DFT results

crystal, symmetry, method, result
Ti3Fe8Si, R3m, r2SCAN + spin-orbit coupling, anisotropy constant K -0.074 MJ/m³
Sc₂Ni₉Zn, P4/mmm, r2SCAN + spin-orbit coupling, anisotropy constant K 0.16 MJ/m³; anisotropy energy E_ani 0.016 meV per magnetic atom; anisotropy field 1.9 T; κ (magnetic hardness) 2.06; theoretical maximum energy product 10 kJ/m³
CoZnSn, Cmcm, r2SCAN + spin-orbit coupling, anisotropy constant K 0.54 MJ/m³; anisotropy energy E_ani 0.15 meV per magnetic atom
Cs2AgVCl6, C2/m, r2SCAN + spin-orbit coupling, anisotropy constant K 0.0038 MJ/m³; anisotropy energy E_ani 0.0065 meV per magnetic atom